a free-standing (111) film of 6 cation layers cut from monoclinic (P21/c) Hf0.5Zr0.5O2, Hf and Zr in alternate planes, bare, doped with 2 Y for Hf and 1 O vacancy per 49 Å² cell, dopants in the second cation layer by r²SCAN on r²SCAN+rVV10 geometries (remark: the same calculation in r2SCAN+rVV10 missed its lab check) → ΔE_seg of Y from the middle of the slab (favorable if < 0) -0.597 eV per Y
unsupported (-111) nanosheet comprising 6 cationic layers of m-HfO₂ (P21/c), bare, doped with 2 Y for Hf and 1 O vacancy per 44 Å² cell, dopants in the second cation layer by r²SCAN+rVV10 (remark: this method missed its lab check; includes a move of the O vacancy to the surface) → ΔE_seg of Y from the middle of the slab (favorable if < 0) -0.535 eV per Y